Simulation summary

monolayer of MoS2, then modified (S replaced by 2 O: 2.9 per nm²), recoil ejection of SO from the surface, kick along the outward normal to the group SO as a whole, which has 2 S-O bonds to the surface and whose S lies 0.87 Å below the highest atom, 1.40 nm² cell at 0 K; r2SCAN molecular dynamics (remark: not checked against measurements; may be off, as the trajectory didn't conserve energy well; the threshold for a recoil of one of its atoms alone could be quite different); threshold recoil energy (at which the S leaves as SO2) 2.41 eV
(101)-oriented alpha-cristobalite SiO2 with 4.9 Q3 Si-OH surface sites per nm², band of the antisymmetric deformation of CH3 bonded to Si (6 modes per cell) at the reacting site before the step O-SiMe3* + Sn(NMe2)4 → O-Sn(NMe2)3* + SiMe3(NMe2) (earlier: SiMe3(NMe2) binds at O-H and loses NMe2 as HNMe2), 1.6 nm² surface cell; DFT (PBEsol) (remark: not checked against measurements; rough, from few k-points); infrared intensity (per cell, summed over both in-plane directions) 6.3 km/mol
gaseous ScPhCl2, name: dichloro(phenyl)scandium; binary-encounter-Bethe (BEB) theory on G0W0 levels//ωB97X-D3(BJ) (remark: not checked against measurements); total electron-impact ionization cross section at 70 eV 24.2 Å²; total electron-impact ionization cross section at 100 eV 23.3 Å²; total electron-impact ionization cross section at 200 eV 18.2 Å²; total electron-impact ionization cross section at 500 eV 10.5 Å²; total electron-impact ionization cross section at 1000 eV 6.37 Å²
parallel bilayer of GaSe-type InTe in AbbA BccB stacking, stacking written from the bottom layer up, anion sites capitalized; r2SCAN+rVV10 (remark: not checked against measurements); computed band gap 1.40 eV
H at the Σ5 (310)[001] symmetric tilt grain boundary in fcc Al, one solute atom per 1.01 nm²; DFT (PBEsol) (remark: the same calculation in r2SCAN missed its lab check); segregation energy from an interstitial site in bulk Al (negative if bound) (most stable site) -0.27 eV
hydroxylated m-HfO2(-111) with 2.3 terminal and 2.3 bridging OH per nm², reaction OH* + MeOH → OMe* + H2O (surface group's replacement), cell area 1.31 nm²; r2SCAN+rVV10 (remark: not checked against measurements; the barrier may be largely the molecule's release from another site); activation barrier (from the adsorbed state) 0.38 eV; transition-state energy (relative to the separated reactants) -1.11 eV; reverse barrier (from the adsorbed products) 0.09 eV; overall barrier (largest rise from any state to a later one, desorption included) 1.45 eV
wurtzite GaN [P63mc], substitutional mercury impurity at the gallium site, in the q = -1 charge state; r2SCAN + T-matrix (remark: not checked against measurements; the defect's scattering is probably a little low; a charged defect's resonance can depend on the cell's size); lowest resonant phonon-scattering frequency (sharp or broad, from the scattering phase shifts) 2.0 THz
N2H4 adsorbed on Ir(211) precovered with 1.6 (Cp) per nm², 1.82 nm² cell; r2SCAN+rVV10//rev-vdW-DF2 (remark: the same calculation in rev-vdW-DF2 missed its lab check on clean surfaces); adsorption energy (negative if bound) -1.87 eV
Cu [Fm-3m], brittle cleavage along a (100) sheet of Zn solutes occupying Cu lattice sites, Γ_Zn = 3.92 nm⁻² (1 per 4 primitive 2D cells), cell charge q = 0, cleaved between atomic planes spaced by 1.79 Å; RPBE on rescaled r2SCAN geometries (remark: not checked against measurements); relaxed work of separation (both faces together) 2.35 J/m²
reaction SiH3CH3* → CH3* + SiH3* on the Ni/Si termination of NiSi(111) precovered by Cl at 6.9 per nm², supercell area of 1.16 nm²; harmonic transition-state theory on RPBE//rev-vdW-DF2 (remark: the barrier may be too high, as the path starts above the reactants' lowest state; the saddle has no imaginary mode on a rigid slab; the layer rearranges into a higher form than its reference, and a lower one may exist); log10 of the reaction probability per collision from the gas (300 °C, if the layer doesn't block it) -31.4
cubic diamond (C), complex of a substitutional beryllium impurity and a substitutional nitrogen impurity, charge +1, spin 1, about C3v symmetry, nucleus: C with 3 C at 1.49 to 1.51 Å and 1 Be at 1.71 Å, with the most spin, mean of 3 alike; hybrid DFT (HSE06); principal ¹³C hyperfine value (smallest in size) 10.3 MHz; principal ¹³C hyperfine value (middle in size) 11.7 MHz; principal ¹³C hyperfine value (largest in size) 61.4 MHz; core-polarization part of the isotropic ¹³C hyperfine coupling -19.4 MHz
SiH3 adsorbed on Si-terminated MnP-type RhSi(011) (axes b < a < c) precovered with 4.4 PF3 per nm², 1.58 nm² cell; r2SCAN+rVV10//rev-vdW-DF2 (remark: the same calculation in rev-vdW-DF2 missed its lab check on clean surfaces); formation energy (against SiH4(g) and H2(g)) -0.61 eV
Si2W [I4/mmm], substitutional germanium impurity at the tungsten site, rich limits from the elemental reference phases or the onset of spontaneous vacancy formation, neglecting secondary compound phases; RPBE on r2SCAN geometries (remark: not checked against measurements; may not be converged with the cell's size); solution energy (W-rich, Ge from bulk Ge) 5.14 eV; solution energy (Si-rich, Ge from bulk Ge) 4.23 eV
AlMo3 [Pm-3n], P bound to the Mo vacancy, P coordination: 11 Mo + 1 Al, one Al shifted from Al site to Mo site, includes vacancy creation, P source: PH3 (H2 evolved), reference for removed Mo: pure element; PBEsol on rescaled r2SCAN geometries (remark: not checked against measurements); solution energy (without zero-point energy) 0.58 eV; solution energy (with zero-point energy from r2SCAN) 0.39 eV
non-crystalline Ga-Zn oxide of metal composition Ga:Zn = 1:1, Zn atom (bonded to 5 O; to 4 O without the defect; 2.55 Å from the defect) at an O vacancy (charge +2; the missing O was bonded to 4 Zn; nearest metals Zn at 1.8 Å, Zn at 2.1 Å, Zn at 2.4 Å, Zn at 2.5 Å and Ga at 3.0 Å); LAK on r2SCAN geometries (remark: such values missed their lab check; a learned potential made the glass; the sign means little, as η is near 1); quadrupole coupling C_Q of ⁶⁷Zn 17.9 MHz
polar Pca2₁ phase of HfO2 with 6.25 cat.% Ca and compensating vacancies on 3.12% of O sites, (111) thin film, in-plane biaxial strain -2%, one Hf30Ca2O62 quasirandom supercell, homogeneous ferroelectric switching along the polar/spacer layer-exchange path; DFT (r2SCAN) (remark: not checked against measurements); switching barrier 66.4 meV per formula unit; energy of the reversed state relative to the start, with the dopants left in place 50.9 meV per formula unit; spontaneous polarization (half the charge switched along c) 47.9 μC/cm²